When the thortveitite-type scandium digermanate (20-1) surface is calculated with r²SCAN+rVV10, the surface energy γ is 1.26 J/m^2.

When the Be4AlAsSe4 (510) surface (space group Cmc21) is calculated with r²SCAN, the surface energy γ is 0.54 J/m^2.

When the Mg4Ag3AuSb4 (001) surface (space group I-4c2) is calculated with r²SCAN+rVV10, the surface energy γ is 0.69 J/m^2.

We ran GGA-PBEsol on the V2Be3Zn (0001) surface (space group P63/mmc) and found that its surface energy γ is 2.78 J/m^2.

When the Ta3SiO6 (10-11) surface (space group R-3m) is calculated with r²SCAN, the surface energy γ is 1.51 J/m^2.

When the (105) surface of CsZnInAs2 (space group P42/mmc) is calculated with r²SCAN+rVV10, the surface energy γ is 0.47 J/m^2.

We ran r²SCAN on the AlGe2Si2As (11-23) surface (space group P3m1) (remark: may be polar) and found that its surface energy γ is 1.30 J/m^2.

We ran r²SCAN on the (210) surface of CaZn10In (space group I41/amd) and found that its surface energy γ is 0.80 J/m^2.

We ran r²SCAN+U on the HgNiO3 (0001) surface (space group R-3) (spin-restricted) and found that its surface energy γ is 0.44 J/m^2.

We ran r²SCAN on the PbP (103) surface (space group I4mm) and found that its surface energy γ is 0.28 J/m^2.

We ran r²SCAN on the (100) surface of Li5Ag4Sb3 (space group I-4m2) and found that its surface energy γ is 0.51 J/m^2.

We ran r²SCAN+rVV10 on the (011) surface of BPH4 (space group Pmn21) and found that its surface energy γ is 0.15 J/m^2.

We ran r²SCAN on the Mo2F (10-13) surface (space group P-3m1) (remark: perhaps lowered by a distortion) and found that its surface energy γ is 0.81 J/m^2.

We ran r²SCAN+U on the (001) surface of Cs7Cu7O12(O2)2 (space group P-1) and found that its surface energy γ is 0.15 J/m^2.

When the (11-28) surface of WSbI (space group P63mc) is calculated with r²SCAN+rVV10 (remark: perhaps lowered by a distortion), the surface energy γ is 0.33 J/m^2.

We ran r²SCAN on the Nd3Dy3Pb2C2 (10-14) surface (space group R-3m) and found that its surface energy γ is 1.18 J/m^2.